Relaxed structures from a DFT study of interstitial H near the interface of pseudomorphic Al0.5Ga0.5N on GaN(0001)

They can include metastable forms and reference structures, such as a clean host or a free molecule. Learned potentials proposed many of the starting structures, and made any amorphous part.

A periodic cell (Al40Ga120HN160, charge +1), relaxed in r2SCAN:
321
Lattice="12.7344 0 0 0 11.0283 0 0 0 25.6158" pbc="T T T"
N -0.001 1.838 0.732
N 3.179 1.837 0.688
N 6.366 1.839 0.733
N 9.546 1.836 0.687
N 1.588 4.593 0.688
N 4.774 4.595 0.734
N 7.954 4.593 0.688
N 11.142 4.595 0.732
N 3.183 7.352 0.733
N 6.362 7.351 0.688
N 9.55 7.352 0.733
N 12.73 7.35 0.686
N 1.591 10.11 0.732
N 4.771 10.108 0.688
N 7.958 10.11 0.733
N 11.138 10.107 0.686
Ga 4.767 0.915 1.343
Ga 11.134 0.915 1.341
Ga 3.175 3.672 1.343
Ga 9.543 3.672 1.342
Ga 1.584 6.429 1.343
Ga 7.951 6.429 1.343
Ga 6.359 9.187 1.343
Ga 12.726 9.186 1.341
Ga 1.594 0.921 1.354
Ga 7.961 0.922 1.355
Ga 0.003 3.678 1.354
Ga 6.37 3.679 1.355
Ga 4.778 6.436 1.355
Ga 11.145 6.436 1.354
Ga 3.186 9.193 1.355
Ga 9.553 9.193 1.354
N 1.59 0.918 3.309
N 4.769 0.917 3.303
N 7.956 0.919 3.309
N 11.136 0.916 3.3
N 3.178 3.674 3.303
N 6.364 3.676 3.31
N 9.544 3.674 3.301
N 12.732 3.676 3.309
N 1.586 6.43 3.302
N 4.773 6.432 3.31
N 7.953 6.431 3.302
N 11.14 6.433 3.308
N 3.182 9.189 3.309
N 6.361 9.188 3.302
N 9.548 9.19 3.308
N 12.729 9.188 3.3
Ga 3.18 1.837 3.938
Ga 6.362 1.837 3.934
Ga 9.548 1.837 3.936
Ga 12.729 1.836 3.932
Ga 1.589 4.594 3.937
Ga 4.771 4.593 3.935
Ga 7.956 4.594 3.937
Ga 11.138 4.593 3.932
Ga 3.179 7.35 3.934
Ga 6.364 7.351 3.938
Ga 9.546 7.351 3.932
Ga 12.731 7.351 3.936
Ga 1.587 10.107 3.932
Ga 4.772 10.108 3.937
Ga 7.954 10.107 3.933
Ga 11.139 10.108 3.935
N 3.178 1.836 5.898
N 6.362 1.837 5.895
N 9.546 1.836 5.894
N 12.728 1.835 5.892
N 1.587 4.593 5.897
N 4.77 4.593 5.898
N 7.953 4.593 5.897
N 11.137 4.593 5.892
N 3.179 7.349 5.895
N 12.73 7.35 5.894
N 6.362 7.35 5.898
N 9.546 7.35 5.892
N 1.587 10.105 5.893
N 4.771 10.107 5.896
N 7.954 10.108 5.893
N 11.138 10.107 5.894
Ga 1.584 0.915 6.52
Ga 4.771 0.917 6.522
Ga 7.953 0.917 6.521
Ga 11.137 0.916 6.52
Ga 3.178 3.674 6.524
Ga 6.362 3.674 6.524
Ga 9.546 3.674 6.52
Ga 12.727 3.672 6.519
Ga 1.587 6.432 6.521
Ga 4.77 6.431 6.524
Ga 7.955 6.432 6.521
Ga 11.137 6.431 6.52
Ga 3.178 9.187 6.521
Ga 6.363 9.19 6.522
Ga 9.546 9.188 6.521
Ga 12.729 9.187 6.521
N 1.582 0.912 8.482
N 4.77 0.915 8.483
N 7.951 0.918 8.484
N 11.135 0.915 8.48
N 3.176 3.672 8.49
N 6.36 3.675 8.492
N 9.544 3.673 8.48
N 12.725 3.671 8.481
N 1.586 6.431 8.482
N 4.771 6.43 8.492
N 7.955 6.432 8.482
N 11.136 6.431 8.482
N 3.178 9.185 8.485
N 6.362 9.19 8.483
N 9.544 9.188 8.483
N 12.727 9.185 8.48
Ga 3.175 1.827 9.101
Ga 6.36 1.833 9.111
Ga 9.546 1.835 9.107
Ga 12.724 1.832 9.107
Ga 1.579 4.594 9.101
Ga 4.768 4.592 9.11
Ga 7.958 4.596 9.104
Ga 11.134 4.593 9.105
Ga 3.175 7.349 9.111
Ga 12.728 7.349 9.108
Ga 6.368 7.354 9.105
Ga 9.546 7.351 9.111
Ga 1.583 10.101 9.108
Ga 4.77 10.106 9.108
Ga 7.954 10.108 9.11
Ga 11.138 10.106 9.108
N 3.17 1.824 11.064
N 6.355 1.837 11.082
N 9.545 1.836 11.067
N 12.72 1.829 11.071
N 1.578 4.591 11.065
N 4.763 4.59 11.096
N 7.959 4.599 11.068
N 11.132 4.594 11.067
N 3.176 7.345 11.081
N 12.731 7.346 11.069
N 6.371 7.357 11.069
N 9.545 7.351 11.076
N 1.581 10.094 11.071
N 4.769 10.108 11.071
N 7.954 10.112 11.073
N 11.139 10.105 11.068
Ga 1.572 0.901 11.688
Ga 4.763 0.915 11.704
Ga 7.955 0.921 11.698
Ga 11.13 0.91 11.707
Ga 3.162 3.661 11.651
Ga 6.373 3.677 11.676
Ga 9.549 3.67 11.696
Ga 12.716 3.667 11.688
Ga 1.581 6.427 11.704
Ga 4.778 6.442 11.675
Ga 7.958 6.435 11.705
Ga 11.138 6.43 11.696
Ga 3.177 9.188 11.699
Ga 6.364 9.199 11.698
Ga 9.547 9.191 11.697
Ga 12.722 9.18 11.706
N 1.573 0.882 13.645
N 2.922 3.519 13.622
N 6.463 3.693 13.646
N 12.716 3.675 13.645
N 4.84 6.526 13.644
N 4.728 0.905 13.679
N 11.095 0.888 13.677
N 7.98 0.953 13.656
N 9.538 3.646 13.669
N 1.557 6.404 13.68
N 7.928 6.418 13.685
N 11.168 6.445 13.655
N 3.21 9.2 13.659
N 6.345 9.214 13.671
N 9.575 9.21 13.655
N 12.686 9.153 13.676
H 3.675 3.896 14.19
Al 3.12 1.721 14.264
Ga 6.358 1.829 14.287
Al 9.549 1.833 14.263
Ga 12.71 1.821 14.273
Al 1.478 4.601 14.267
Al 8.043 4.597 14.262
Ga 11.131 4.594 14.277
Al 12.722 7.347 14.262
Ga 3.169 7.355 14.288
Al 6.415 7.438 14.262
Ga 9.561 7.362 14.278
Ga 1.568 10.073 14.276
Al 4.77 10.109 14.262
Ga 7.971 10.132 14.276
Al 11.136 10.102 14.262
Ga 5.244 4.878 14.413
N 3.144 1.814 16.148
N 9.515 1.82 16.158
N 0.024 1.853 16.23
N 6.393 1.857 16.238
N 1.554 4.575 16.15
N 4.831 4.631 16.242
N 7.928 4.578 16.154
N 11.171 4.612 16.234
N 6.335 7.34 16.153
N 12.7 7.329 16.157
N 3.212 7.368 16.238
N 9.58 7.37 16.234
N 1.616 10.121 16.233
N 4.739 10.091 16.157
N 7.989 10.13 16.234
N 11.107 10.088 16.157
Al 1.583 0.915 16.807
Ga 4.763 0.912 16.813
Al 7.966 0.921 16.808
Ga 11.13 0.91 16.81
Ga 3.161 3.663 16.799
Al 6.401 3.661 16.837
Ga 9.551 3.666 16.818
Al 12.731 3.672 16.808
Ga 1.577 6.43 16.814
Ga 7.957 6.434 16.815
Al 11.146 6.435 16.807
Al 4.777 6.475 16.839
Al 3.183 9.198 16.807
Ga 6.36 9.2 16.816
Al 9.555 9.194 16.806
Ga 12.72 9.182 16.812
N 1.625 0.94 18.694
N 7.992 0.941 18.697
N 0.036 3.696 18.695
N 3.157 3.661 18.746
N 6.405 3.697 18.709
N 4.811 6.458 18.709
N 11.176 6.453 18.696
N 3.217 9.211 18.695
N 9.584 9.211 18.696
N 4.742 0.902 18.764
N 11.108 0.9 18.765
N 9.518 3.658 18.768
N 1.559 6.414 18.765
N 7.925 6.415 18.766
N 6.334 9.174 18.767
N 12.7 9.171 18.766
Ga 0.005 1.841 19.344
Al 3.177 1.835 19.338
Al 9.546 1.835 19.343
Al 1.587 4.593 19.338
Ga 4.784 4.601 19.35
Ga 11.151 4.601 19.345
Al 12.727 7.35 19.342
Ga 9.56 7.359 19.345
Ga 1.597 10.114 19.343
Al 4.768 10.107 19.343
Ga 7.968 10.115 19.346
Al 11.136 10.106 19.341
Ga 6.374 1.837 19.351
Al 7.959 4.596 19.35
Ga 3.185 7.362 19.351
Al 6.367 7.354 19.35
N 3.147 1.82 21.225
N 9.514 1.818 21.23
N 1.558 4.573 21.225
N 7.923 4.576 21.234
N 6.332 7.333 21.234
N 12.698 7.331 21.229
N 4.738 10.09 21.23
N 11.106 10.089 21.229
N 0.03 1.856 21.298
N 6.397 1.856 21.302
N 4.805 4.614 21.3
N 11.174 4.613 21.299
N 3.213 7.371 21.302
N 9.581 7.371 21.3
N 1.622 10.128 21.298
N 7.989 10.128 21.3
Al 1.595 0.923 21.873
Ga 4.763 0.914 21.875
Al 7.963 0.922 21.877
Ga 11.132 0.913 21.874
Al 0.004 3.679 21.873
Ga 3.173 3.671 21.877
Al 6.371 3.679 21.877
Ga 9.542 3.67 21.876
Ga 1.581 6.427 21.875
Al 4.779 6.437 21.877
Ga 7.95 6.429 21.878
Al 11.146 6.436 21.875
Al 3.186 9.194 21.876
Ga 6.357 9.187 21.877
Al 9.554 9.193 21.875
Ga 12.724 9.185 21.874
N 1.627 0.94 23.764
N 4.738 0.899 23.829
N 7.993 0.94 23.767
N 11.107 0.899 23.828
N 0.035 3.697 23.765
N 3.148 3.656 23.829
N 6.401 3.697 23.767
N 9.515 3.656 23.83
N 1.556 6.412 23.828
N 7.923 6.414 23.831
N 4.809 6.454 23.767
N 11.177 6.454 23.766
N 3.218 9.211 23.767
N 6.331 9.171 23.83
N 9.585 9.211 23.766
N 12.698 9.17 23.828
Ga 0.004 1.841 24.398
Al 3.178 1.836 24.408
Ga 6.37 1.841 24.4
Al 9.546 1.836 24.407
Al 1.587 4.593 24.407
Ga 4.779 4.598 24.401
Al 7.954 4.593 24.408
Ga 11.147 4.598 24.399
Ga 3.187 7.355 24.399
Al 6.362 7.351 24.408
Ga 9.555 7.355 24.4
Al 12.73 7.35 24.406
Ga 1.595 10.113 24.399
Al 4.77 10.108 24.408
Ga 7.962 10.112 24.4
Al 11.138 10.107 24.406

A periodic cell (Al40Ga120HN160, charge -1), relaxed in r2SCAN:
321
Lattice="12.7344 0 0 0 11.0283 0 0 0 25.6158" pbc="T T T"
N -0.001 1.836 0.725
N 3.18 1.835 0.679
N 6.367 1.836 0.725
N 9.547 1.834 0.68
N 1.588 4.591 0.678
N 4.775 4.593 0.724
N 7.955 4.592 0.68
N 11.142 4.594 0.725
N 6.364 7.349 0.679
N 12.73 7.349 0.679
N 3.183 7.35 0.723
N 9.55 7.351 0.726
N 1.591 10.108 0.725
N 4.772 10.106 0.679
N 7.959 10.108 0.726
N 11.138 10.106 0.68
Ga 1.595 0.92 1.347
Ga 4.768 0.914 1.335
Ga 7.962 0.92 1.349
Ga 11.135 0.914 1.336
Ga 0.003 3.677 1.347
Ga 3.176 3.671 1.334
Ga 6.37 3.677 1.347
Ga 9.543 3.67 1.336
Ga 1.584 6.428 1.334
Ga 4.779 6.434 1.346
Ga 7.952 6.428 1.335
Ga 11.146 6.434 1.347
Ga 3.187 9.191 1.346
Ga 6.36 9.185 1.335
Ga 9.554 9.191 1.349
Ga 12.727 9.185 1.335
N 1.591 0.918 3.299
N 4.772 0.916 3.292
N 7.96 0.918 3.301
N 11.138 0.916 3.294
N -0.001 3.675 3.3
N 3.18 3.672 3.292
N 6.368 3.675 3.3
N 9.547 3.672 3.293
N 1.587 6.43 3.291
N 4.776 6.432 3.299
N 7.955 6.429 3.293
N 11.142 6.431 3.3
N 3.183 9.189 3.298
N 6.364 9.187 3.293
N 9.55 9.189 3.301
N 12.729 9.187 3.293
Ga 3.183 1.835 3.934
Ga 6.365 1.835 3.931
Ga 9.55 1.837 3.938
Ga 12.731 1.835 3.931
Ga 1.59 4.593 3.933
Ga 4.773 4.592 3.93
Ga 7.958 4.593 3.935
Ga 11.139 4.592 3.931
Ga 3.181 7.349 3.929
Ga 9.548 7.35 3.931
Ga 6.367 7.35 3.934
Ga 12.733 7.35 3.934
Ga 1.589 10.106 3.929
Ga 4.774 10.107 3.933
Ga 7.957 10.107 3.933
Ga 11.141 10.108 3.936
N 3.182 1.833 5.887
N 6.366 1.835 5.885
N 9.549 1.837 5.892
N 12.731 1.835 5.885
N 1.589 4.592 5.885
N 4.774 4.591 5.883
N 7.959 4.592 5.888
N 11.139 4.591 5.885
N 3.181 7.35 5.882
N 6.367 7.35 5.887
N 9.548 7.351 5.885
N 12.731 7.351 5.886
N 1.589 10.106 5.882
N 4.774 10.106 5.884
N 7.958 10.108 5.887
N 11.14 10.109 5.889
Ga 1.587 0.915 6.525
Ga 4.776 0.915 6.525
Ga 7.957 0.918 6.53
Ga 11.141 0.918 6.531
Ga 3.182 3.672 6.523
Ga 6.366 3.673 6.526
Ga 9.55 3.675 6.532
Ga 12.731 3.673 6.526
Ga 1.59 6.431 6.522
Ga 4.773 6.43 6.522
Ga 7.959 6.43 6.525
Ga 11.138 6.429 6.525
Ga 3.181 9.188 6.523
Ga 6.366 9.19 6.525
Ga 9.548 9.188 6.528
Ga 12.732 9.19 6.524
N 1.584 0.912 8.477
N 4.778 0.912 8.474
N 7.957 0.919 8.485
N 11.141 0.92 8.483
N 3.182 3.669 8.47
N 6.368 3.672 8.477
N 9.55 3.675 8.484
N 12.73 3.672 8.477
N 1.587 6.432 8.469
N 4.775 6.431 8.472
N 7.96 6.428 8.474
N 11.136 6.427 8.476
N 3.181 9.189 8.474
N 6.366 9.191 8.474
N 9.548 9.189 8.482
N 12.731 9.193 8.473
Ga -0.001 1.838 9.129
Ga 3.183 1.827 9.107
Ga 6.362 1.837 9.127
Ga 9.55 1.839 9.124
Ga 1.591 4.592 9.111
Ga 4.773 4.59 9.114
Ga 7.956 4.592 9.125
Ga 11.143 4.591 9.129
Ga 3.18 7.349 9.113
Ga 9.547 7.349 9.122
Ga 6.371 7.352 9.107
Ga 12.727 7.354 9.105
Ga 1.59 10.103 9.125
Ga 4.773 10.104 9.122
Ga 7.955 10.108 9.124
Ga 11.142 10.111 9.121
N 3.184 1.812 11.045
N 6.381 7.358 11.047
N 12.716 7.361 11.043
N 0.001 1.84 11.084
N 6.359 1.837 11.082
N 9.551 1.842 11.075
N 1.596 4.594 11.051
N 4.771 4.589 11.057
N 7.956 4.593 11.077
N 11.146 4.59 11.084
N 3.178 7.345 11.056
N 9.545 7.352 11.075
N 1.589 10.095 11.078
N 4.773 10.097 11.072
N 7.955 10.112 11.078
N 11.141 10.116 11.072
Ga 1.594 0.908 11.711
Ga 4.769 0.905 11.721
Ga 7.956 0.924 11.713
Ga 11.143 0.924 11.725
Ga 0.022 3.686 11.737
Ga 3.18 3.65 11.693
Ga 6.352 3.682 11.732
Ga 9.549 3.678 11.727
Ga 1.572 6.437 11.693
Ga 4.784 6.435 11.685
Ga 7.953 6.431 11.719
Ga 11.142 6.434 11.708
Ga 3.182 9.168 11.731
Ga 6.364 9.184 11.718
Ga 9.55 9.193 11.709
Ga 12.727 9.186 11.718
N 3.154 3.552 13.61
N 1.474 6.463 13.609
N 4.873 6.485 13.598
N 1.615 0.905 13.662
N 4.75 0.87 13.684
N 7.988 0.947 13.664
N 11.113 0.915 13.689
N 0.079 3.719 13.685
N 6.372 3.707 13.677
N 9.522 3.664 13.69
N 7.938 6.416 13.683
N 11.154 6.454 13.659
N 3.214 9.166 13.677
N 6.349 9.177 13.684
N 9.58 9.216 13.662
N 12.684 9.182 13.682
Al 3.182 1.802 14.252
Al 9.55 1.847 14.268
Ga 0.02 1.859 14.278
Ga 6.353 1.852 14.276
Ga 4.668 4.644 14.307
Al 7.943 4.594 14.267
Ga 11.171 4.595 14.278
Al 1.727 4.669 14.311
Ga 3.175 7.226 14.307
Al 6.379 7.355 14.255
Ga 9.547 7.354 14.278
Al 12.71 7.362 14.252
Ga 1.598 10.079 14.277
Al 4.767 10.08 14.267
Ga 7.957 10.12 14.277
Al 11.139 10.122 14.266
H 3.155 5.494 14.893
N 0.021 1.847 16.244
N 3.148 1.815 16.16
N 6.4 1.847 16.242
N 9.515 1.816 16.166
N 1.518 4.55 16.225
N 7.929 4.573 16.167
N 11.163 4.61 16.244
N 6.33 7.329 16.16
N 12.698 7.33 16.159
N 9.577 7.367 16.241
N 1.614 10.129 16.244
N 4.743 10.091 16.169
N 7.987 10.122 16.24
N 11.105 10.087 16.164
N 4.836 4.59 16.291
N 3.211 7.404 16.291
Al 1.592 0.923 16.798
Ga 4.766 0.916 16.801
Al 7.961 0.916 16.8
Ga 11.132 0.909 16.803
Ga 3.173 3.678 16.808
Al 6.382 3.667 16.811
Ga 9.54 3.672 16.803
Al 12.718 3.666 16.816
Ga 1.59 6.42 16.809
Al 4.769 6.428 16.807
Ga 7.945 6.424 16.803
Al 11.147 6.432 16.799
Al 3.184 9.205 16.812
Ga 6.354 9.18 16.802
Al 9.552 9.188 16.8
Ga 12.726 9.18 16.802
N 1.623 0.939 18.7
N 7.993 0.933 18.699
N 0.019 3.687 18.716
N 6.411 3.687 18.712
N 4.811 6.452 18.709
N 11.175 6.45 18.699
N 3.215 9.221 18.713
N 9.583 9.206 18.698
N 4.743 0.9 18.77
N 11.106 0.894 18.77
N 3.149 3.652 18.78
N 9.516 3.654 18.771
N 1.554 6.414 18.78
N 7.925 6.411 18.77
N 6.333 9.169 18.77
N 12.698 9.169 18.769
Ga 0.002 1.836 19.337
Al 3.177 1.833 19.334
Ga 6.374 1.837 19.336
Al 9.544 1.832 19.332
Al 1.581 4.588 19.328
Ga 4.784 4.594 19.328
Al 7.955 4.589 19.337
Ga 11.144 4.597 19.338
Al 6.361 7.347 19.334
Al 12.728 7.347 19.334
Ga 3.188 7.358 19.328
Ga 9.556 7.352 19.331
Ga 1.594 10.115 19.335
Al 4.77 10.108 19.336
Ga 7.964 10.109 19.332
Al 11.135 10.102 19.332
N 3.146 1.812 21.231
N 9.513 1.815 21.229
N 1.553 4.571 21.229
N 7.923 4.573 21.232
N 6.331 7.33 21.23
N 12.694 7.33 21.23
N 4.74 10.087 21.232
N 11.104 10.085 21.228
N 0.028 1.851 21.303
N 6.397 1.851 21.302
N 4.806 4.61 21.299
N 11.169 4.612 21.303
N 3.213 7.369 21.299
N 9.58 7.368 21.298
N 1.619 10.125 21.302
N 7.989 10.124 21.299
Al 1.593 0.918 21.867
Ga 4.765 0.912 21.864
Al 7.961 0.918 21.865
Ga 11.131 0.91 21.863
Al 0.002 3.676 21.863
Ga 3.173 3.669 21.858
Al 6.369 3.676 21.863
Ga 9.54 3.668 21.865
Ga 1.581 6.425 21.858
Al 4.777 6.433 21.861
Ga 7.949 6.426 21.864
Al 11.144 6.434 21.866
Al 3.185 9.19 21.862
Ga 6.357 9.183 21.863
Al 9.553 9.19 21.864
Ga 12.723 9.182 21.863
N 1.626 0.938 23.763
N 4.739 0.897 23.826
N 7.994 0.937 23.762
N 11.105 0.896 23.825
N 0.033 3.694 23.761
N 3.147 3.654 23.823
N 6.402 3.694 23.761
N 9.514 3.653 23.826
N 1.555 6.411 23.822
N 7.923 6.411 23.825
N 4.81 6.452 23.759
N 11.176 6.452 23.762
N 3.218 9.209 23.76
N 6.331 9.168 23.825
N 9.585 9.208 23.761
N 12.697 9.168 23.825
Ga 0.002 1.838 24.388
Al 3.179 1.835 24.396
Ga 6.37 1.839 24.388
Al 9.546 1.833 24.398
Al 1.587 4.591 24.394
Ga 4.778 4.595 24.386
Al 7.954 4.591 24.397
Ga 11.145 4.595 24.388
Al 6.362 7.348 24.396
Al 12.73 7.348 24.396
Ga 3.186 7.352 24.386
Ga 9.553 7.353 24.389
Ga 1.595 10.109 24.388
Al 4.771 10.105 24.396
Ga 7.962 10.109 24.389
Al 11.137 10.105 24.397

A periodic cell (Al40Ga120HN160, charge -1), relaxed in r2SCAN:
321
Lattice="12.7344 0 0 0 11.0283 0 0 0 25.6158" pbc="T T T"
N 0.004 1.843 0.724
N 3.184 1.841 0.68
N 6.371 1.843 0.727
N 9.551 1.841 0.68
N 1.592 4.598 0.68
N 4.779 4.6 0.726
N 7.959 4.598 0.681
N 11.146 4.6 0.725
N 0 7.355 0.68
N 3.188 7.357 0.726
N 6.367 7.355 0.681
N 9.554 7.357 0.726
N 1.596 10.114 0.724
N 4.776 10.112 0.68
N 7.963 10.114 0.726
N 11.143 10.112 0.679
Ga 1.599 0.926 1.347
Ga 4.772 0.92 1.336
Ga 7.966 0.926 1.348
Ga 11.139 0.92 1.334
Ga 0.007 3.683 1.346
Ga 3.18 3.677 1.336
Ga 6.374 3.683 1.349
Ga 9.547 3.677 1.336
Ga 1.589 6.434 1.335
Ga 4.783 6.44 1.349
Ga 7.955 6.434 1.337
Ga 11.15 6.44 1.347
Ga 3.191 9.197 1.348
Ga 6.364 9.191 1.336
Ga 9.558 9.197 1.347
Ga 12.731 9.191 1.335
N 1.596 0.924 3.3
N 4.776 0.921 3.293
N 7.962 0.924 3.301
N 11.142 0.922 3.292
N 0.004 3.681 3.299
N 3.185 3.679 3.293
N 6.371 3.682 3.302
N 9.55 3.679 3.293
N 1.592 6.436 3.293
N 4.78 6.438 3.302
N 7.958 6.436 3.294
N 11.146 6.438 3.3
N 0 9.193 3.293
N 3.188 9.195 3.3
N 6.367 9.192 3.294
N 9.554 9.195 3.3
Ga 0.001 1.841 3.93
Ga 3.187 1.842 3.935
Ga 6.368 1.842 3.932
Ga 9.553 1.843 3.935
Ga 1.595 4.599 3.933
Ga 4.777 4.599 3.933
Ga 7.961 4.6 3.937
Ga 11.144 4.598 3.93
Ga 0.003 7.356 3.935
Ga 3.185 7.355 3.932
Ga 6.37 7.357 3.938
Ga 9.552 7.355 3.932
Ga 1.593 10.112 3.93
Ga 4.779 10.113 3.936
Ga 7.96 10.112 3.932
Ga 11.145 10.113 3.934
N 0.002 1.842 5.883
N 3.187 1.843 5.887
N 6.369 1.843 5.886
N 9.551 1.843 5.887
N 1.594 4.598 5.885
N 4.778 4.6 5.888
N 7.96 4.601 5.89
N 11.144 4.598 5.883
N 0.002 7.353 5.888
N 3.186 7.355 5.886
N 6.37 7.357 5.892
N 9.552 7.355 5.886
N 1.595 10.112 5.884
N 4.779 10.112 5.888
N 7.96 10.112 5.886
N 11.144 10.112 5.886
Ga 1.593 0.922 6.523
Ga 4.779 0.922 6.526
Ga 7.959 0.921 6.525
Ga 11.144 0.923 6.523
Ga 0.001 3.68 6.524
Ga 3.186 3.682 6.525
Ga 6.369 3.68 6.529
Ga 9.553 3.682 6.525
Ga 1.596 6.435 6.526
Ga 4.777 6.438 6.531
Ga 7.962 6.439 6.531
Ga 11.142 6.435 6.526
Ga 0.002 9.193 6.523
Ga 3.186 9.193 6.526
Ga 6.37 9.195 6.532
Ga 9.551 9.193 6.526
N 1.595 0.923 8.472
N 4.78 0.92 8.475
N 7.956 0.919 8.476
N 11.142 0.924 8.47
N 0.001 3.681 8.475
N 3.187 3.683 8.475
N 6.369 3.681 8.483
N 9.551 3.685 8.473
N 1.599 6.432 8.475
N 4.777 6.439 8.485
N 7.961 6.441 8.483
N 11.139 6.433 8.477
N 0.002 9.19 8.471
N 3.188 9.192 8.478
N 6.37 9.196 8.485
N 9.55 9.193 8.477
Ga 0 1.841 9.114
Ga 3.191 1.844 9.108
Ga 6.367 1.841 9.122
Ga 9.547 1.846 9.106
Ga 1.593 4.596 9.123
Ga 4.775 4.6 9.124
Ga 7.962 4.603 9.121
Ga 11.144 4.595 9.125
Ga 0.003 7.347 9.107
Ga 3.182 7.357 9.128
Ga 6.37 7.359 9.125
Ga 9.554 7.359 9.13
Ga 1.593 10.111 9.115
Ga 4.776 10.113 9.126
Ga 7.963 10.111 9.13
Ga 11.146 10.113 9.112
N 3.201 1.85 11.048
N 9.536 1.853 11.044
N 0.004 7.332 11.045
N 6.365 1.844 11.076
N 12.733 1.837 11.057
N 1.594 4.589 11.073
N 4.775 4.604 11.078
N 7.961 4.609 11.072
N 11.144 4.588 11.078
N 3.179 7.358 11.082
N 6.372 7.362 11.076
N 9.556 7.361 11.085
N 1.591 10.109 11.058
N 4.776 10.113 11.077
N 7.966 10.111 11.085
N 11.151 10.115 11.051
Ga 1.605 0.928 11.686
Ga 4.774 0.924 11.719
Ga 7.962 0.926 11.709
Ga 11.127 0.93 11.693
Ga 0.003 3.66 11.731
Ga 3.185 3.676 11.719
Ga 6.37 3.685 11.71
Ga 9.547 3.678 11.719
Ga 1.589 6.426 11.721
Ga 4.776 6.445 11.714
Ga 7.963 6.445 11.726
Ga 11.149 6.429 11.712
Ga 0 9.171 11.694
Ga 3.172 9.202 11.733
Ga 6.369 9.199 11.728
Ga 9.576 9.206 11.738
N 1.693 0.977 13.598
N 11.029 0.955 13.61
N 12.709 9.073 13.611
N 4.758 0.908 13.684
N 7.974 0.946 13.66
N 0.034 3.658 13.677
N 3.169 3.669 13.684
N 6.4 3.708 13.663
N 9.504 3.675 13.682
N 1.57 6.39 13.685
N 7.933 6.436 13.69
N 11.17 6.426 13.662
N 4.809 6.468 13.665
N 3.192 9.228 13.678
N 6.343 9.185 13.691
N 9.633 9.24 13.685
Ga 12.73 1.719 14.308
Al 3.2 1.848 14.255
Ga 6.368 1.846 14.279
Al 9.531 1.854 14.252
Al 1.588 4.572 14.268
Ga 4.778 4.612 14.278
Al 7.96 4.614 14.267
Ga 11.153 4.571 14.278
Al 0.003 7.323 14.253
Ga 3.173 7.373 14.277
Al 6.371 7.367 14.268
Ga 9.575 7.38 14.279
Al 4.763 10.114 14.267
Ga 7.991 10.116 14.278
Ga 1.488 10.165 14.307
Al 11.282 10.19 14.311
H 12.709 11.014 14.895
N 3.151 1.821 16.161
N 9.518 1.823 16.16
N 6.397 1.86 16.242
N 1.563 4.584 16.169
N 4.808 4.614 16.241
N 7.925 4.579 16.165
N 11.169 4.621 16.244
N 6.335 7.337 16.167
N 12.703 7.336 16.16
N 3.22 7.367 16.242
N 9.575 7.368 16.245
N 4.749 10.093 16.168
N 7.984 10.13 16.244
N 11.072 10.071 16.226
N 0.031 1.897 16.292
N 1.657 10.11 16.291
Al 1.59 0.92 16.808
Ga 4.765 0.917 16.803
Al 7.967 0.924 16.8
Ga 11.145 0.913 16.81
Al 0.004 3.697 16.813
Ga 3.174 3.672 16.803
Al 6.373 3.681 16.8
Ga 9.547 3.672 16.802
Ga 1.586 6.437 16.802
Al 4.782 6.437 16.801
Ga 7.952 6.429 16.804
Al 11.147 6.444 16.799
Al 3.202 9.188 16.812
Ga 6.361 9.192 16.804
Al 9.539 9.187 16.817
Ga 12.728 9.198 16.809
N 1.631 0.944 18.709
N 7.995 0.943 18.7
N 0.036 3.713 18.714
N 6.403 3.699 18.699
N 4.814 6.454 18.7
N 11.177 6.46 18.7
N 3.231 9.207 18.713
N 9.574 9.207 18.717
N 4.745 0.903 18.77
N 11.109 0.906 18.78
N 3.153 3.661 18.77
N 9.519 3.661 18.77
N 1.563 6.42 18.77
N 7.926 6.415 18.77
N 6.336 9.174 18.771
N 12.704 9.172 18.78
Al 3.181 1.839 19.335
Ga 6.376 1.845 19.332
Al 9.548 1.839 19.335
Ga 0.008 1.851 19.328
Al 1.591 4.6 19.336
Ga 4.785 4.601 19.332
Al 7.956 4.595 19.332
Ga 11.149 4.607 19.336
Ga 3.195 7.357 19.337
Al 6.364 7.353 19.333
Ga 9.557 7.357 19.338
Al 12.732 7.354 19.334
Ga 1.604 10.114 19.328
Al 4.775 10.11 19.338
Ga 7.964 10.117 19.339
Al 11.136 10.108 19.329
N 3.152 1.822 21.231
N 9.515 1.822 21.231
N 1.56 4.579 21.232
N 7.924 4.578 21.229
N 6.333 7.335 21.229
N 12.7 7.333 21.231
N 4.744 10.094 21.233
N 11.107 10.091 21.229
N 0.033 1.861 21.299
N 6.4 1.86 21.299
N 4.809 4.617 21.299
N 11.173 4.618 21.302
N 3.218 7.372 21.303
N 9.583 7.372 21.304
N 1.626 10.13 21.299
N 7.99 10.132 21.304
Al 1.597 0.925 21.861
Ga 4.769 0.918 21.864
Al 7.964 0.926 21.866
Ga 11.136 0.917 21.859
Al 0.006 3.682 21.863
Ga 3.178 3.675 21.864
Al 6.373 3.682 21.865
Ga 9.543 3.675 21.864
Ga 1.585 6.432 21.865
Al 4.782 6.439 21.866
Ga 7.951 6.431 21.864
Al 11.148 6.439 21.867
Al 3.19 9.197 21.864
Ga 6.36 9.188 21.866
Al 9.556 9.196 21.864
Ga 12.727 9.189 21.859
N 1.63 0.944 23.76
N 4.743 0.903 23.826
N 7.996 0.944 23.763
N 11.11 0.903 23.823
N 0.038 3.701 23.761
N 3.152 3.66 23.826
N 6.405 3.701 23.762
N 9.518 3.66 23.826
N 1.56 6.417 23.826
N 7.926 6.416 23.826
N 4.814 6.457 23.762
N 11.181 6.458 23.764
N 3.222 9.215 23.762
N 6.335 9.173 23.827
N 9.588 9.215 23.761
N 12.702 9.174 23.823
Ga 0.007 1.844 24.386
Al 3.183 1.84 24.397
Ga 6.374 1.845 24.39
Al 9.55 1.84 24.396
Al 1.591 4.597 24.397
Ga 4.782 4.601 24.39
Al 7.958 4.597 24.398
Ga 11.149 4.602 24.388
Al -0.001 7.355 24.397
Ga 3.191 7.359 24.389
Al 6.366 7.354 24.398
Ga 9.557 7.359 24.389
Ga 1.598 10.116 24.387
Al 4.775 10.111 24.397
Ga 7.966 10.116 24.389
Al 11.142 10.112 24.395
